Crystal; System; Functional; Remark; Shortest Cl–Ta_surf bond distance [angstrom]; Largest Cl(adsorbate)–Ta(surface) bond distance [angstrom]; Height h above the top non-H atom of the adsorbate-free slab [angstrom]
bare Ta(110); Cl atom (bonded to 4 Ta of the surface) of reacted WCl5 (split into ClW (on Ta) and 4 × Cl (on Ta)), coverage 0.81 per nm²; r2SCAN+rVV10; other products may be lower; 2.51; 2.93; 1.9